Calculated properties

[Boltzmann equation in r2SCAN] Cd5TeS4 (I-4), temperature: 300: directionally averaged lattice thermal conductivity κL at 300 K from the r2SCAN phonon BTE = 5.70 W/mK, r2SCAN BTE phonon thermal conductivity κph in the direction of poorest heat conduction at 300 K = 5.06 W/mK, ratio of maximum to minimum directional lattice thermal conductivity at 300 K from the Boltzmann transport equation with the r2SCAN functional = 1.19, mean relative phonon linewidth at 300 K (BTE, r2SCAN) = 1.18 %, coherence fraction κC/(κP + κC) at 300 K from r2SCAN BTE calculations = 1.71 %